DFT results

- WMoS2Se2 [P-6m2, #187], Sc atom occupying a Mo lattice site, 1-in-4 replacement: LDA (remark: doubtful: it includes the strain energy of another functional's geometry) substitutional energy 0.22 eV
- In2Ga3AlN6 [P3m1], Cd substituting for Al, 1 in 4: PBE+D3 (remark: doubtful: it includes the strain energy of another functional's geometry) substitutional energy 4.58 eV
- Ga4Al2As5N [Pm], Hg substituting for Ga (site 2 of 4), 1 in 8: r2SCAN substitutional energy 1.95 eV
- dolomite-type SrB2SnO6, Bi atom occupying a Sn lattice site, 1-in-4 replacement: vdW-DF-cx (remark: doubtful: it includes the strain energy of another functional's geometry) substitutional energy 2.87 eV
- Nb2MoN3 [P-6m2], B substituting for N (next to 3 Mo and 3 Nb), 1 in 12: PET-OMAD-S (machine-learned potential) substitutional energy 0.99 eV
- Hf2CN [P-3m1, #164], Bi atom occupying a Hf lattice site, 1-in-18 replacement: r2SCAN (remark: doubtful) substitutional energy 7.29 eV
- KFeTe2 [C2/c, #15], Ni atom occupying a Fe lattice site, 1-in-8 doping, with +3% equibiaxial strain parallel to (010): MACE-MPA-0 (machine-learned potential) substitutional energy -0.07 eV
- SD-Li2PNO2, Ge atom occupying a P lattice site, 1-in-6 replacement: PET-OMat-S (machine-learned potential) substitutional energy 3.78 eV